DFT results

At the r²SCAN level, Nb12RhPt3 (space group #47) shows a reflectance (450 nm) of 66 %, a reflectance (550 nm) of 66 %, a reflectance (633 nm) of 65 % and a reflectance (650 nm) of 66 %.